DFT results

We ran RPBE on Re diffusion along the Σ7 (21-30)[0001] symmetric tilt grain boundary in hcp Ru (remark: the same calculation in r2SCAN missed its lab check) and found that its energy of Re in the substitutional position above its ground-state configuration there is 0.00 eV, its excess energy of the Re_Ru–V_Ru defect complex over the most favorable Re state there is 1.14 eV and its interstitial or interstitialcy Re defect energy, with the most stable Re state there as zero is 1.25 eV.